Computed values

AlGa5PAs2Sb3 (Cm) by DFT (LDA) (remark: doubtful: it includes the strain energy of another functional's geometry) -> formation energy referenced to the Cm phases of Ga6PAs2Sb3 and Al6PAs2Sb3 10.25 meV per atom